First-principles data

rhombohedral In$_7$PAs$_4$Sb$_2$ [R3m, No. 160], neutral indium vacancy (site 1 of 7), 42-atom cell, from the pure elements
functional: SevenNet-0+D3(BJ) (machine-learned potential)
E$_f$: 2.2 eV

CaBi2O4 [C2/m]
functional: DSH
calculated E$_{gap}$: 3.5 eV

tetragonal Ga$_4$PdSc$_5$(101) surface [P4/mmm, No. 123], 13.0 Å film
functional: HSE
electronic density of states near the Fermi level (within about 0.2 eV): 0.452 states/eV per atom

orthorhombic Ni$_2$CaP$_4$(010) surface [Fddd, No. 70], 4.6 Å film
functional: HSE
remark: doubtful
electronic density of states near the Fermi level (within about 0.2 eV): 0.300 states/eV per atom